Simulation summary

NaGa4Al7O16 [P63/mmc]
functional: r2SCAN
crystallographic density Dx: 4.21 g/cm^3
energy of cohesion: 5.79 eV per atom